Computed values

compound & symmetry & method & result \\
\hline
LaGaSi & P63/mmc & r2SCAN & electrons per atom (filled shells, La 5d) 2.2; band centre from the Fermi level (filled shells, La 5d) -2.36 eV; electrons per atom (filled shells, La 4f) 0.1; band centre from the Fermi level (filled shells, La 4f) -1.99 eV; electrons per atom (filled shells, Ga 4s) 1.0; band centre from the Fermi level (filled shells, Ga 4s) -7.87 eV \\
K$_{2}$PtTeSe & Imm2 & r²SCAN+rVV10 & mean Bader basin volume (K) 21.8 Å³; mean Bader basin volume (Pt) 27.6 Å³; mean Bader basin volume (Te) 40.1 Å³; mean Bader basin volume (Se) 34.3 Å³ \\